Co$_2$Te$_3$Se (No. 12) by r²SCAN+rVV10 -> closest Co–Se contact distance 2.37 Å, closest Co–Te contact distance 2.51 Å
Tl2PbPuBr8 (P2/m) by r²SCAN+rVV10 -> closest Pu–Br contact distance 2.72 Å, closest Pb–Br contact distance 2.97 Å, closest Tl–Br contact distance 3.11 Å